formula  symmetry  functional  atomic volume [Å3/atom]
K2MgSnSe4  I-42m, no. 121  r2SCAN+rVV10  27
MgSnF4  Pnna, no. 52  r2SCAN meta-GGA  13
Ti3Fe3Al2  R-3m, no. 166  r2SCAN meta-GGA  14
SrBePH  P3m1, no. 156  HSE06 hybrid DFT  15